Formula & Space group & Theory & Average electron effective mass [mₑ] \\
\hline
alpha-gallium oxyhydroxide & - & r2SCAN meta-GGA & 0.35 \\
orthorhombic ZrGeTe3Se & Pnma & r2SCAN+rVV10 & 0.86 \\
Te2ICl & C2/m & r2SCAN meta-GGA & 0.32 \\
Sr2Pb2Al2O7 & P-3m1 & r2SCAN meta-GGA & 0.50 \\